DFT results

crystal, case, functional, remark, segregation energy from a substitutional site in bulk Mo (negative if bound) (most stable site) [eV]
phosphorus at the [1-10] tilt Σ3 (111) symmetric coincidence-site-lattice grain boundary in BCC Mo, areal solute density 1/0.69 nm⁻², DFT-PBEsol, the same calculation in r2SCAN missed its lab check, -1.58